Simulation summary

LDA run on wurtzite GaN co-doped with Zn (4.17% of cation sites) and Hf (4.17% of cation sites), 0 GPa, Ga₄₄Zn₂Hf₂N₄₈ quasirandom supercell, single configuration (remark: the same calculation in r2SCAN+rVV10 missed its lab check) finished: optical permittivity perpendicular to c = 5.80, optical permittivity along c = 6.01
rev-vdW-DF2 run on MoOCl on Si-terminated Mo₃Si(110) finished: shortest bond from adsorbate Mo to surface Si = 2.47 Å, shortest bond from adsorbate Mo to surface Mo = 2.69 Å, shortest bond from adsorbate O to surface Si = 1.74 Å, shortest bond from adsorbate O to surface Mo = 2.24 Å, Mo-Cl bond length within the adsorbate = 2.29 Å, Mo-O bond length within the adsorbate = 2.00 Å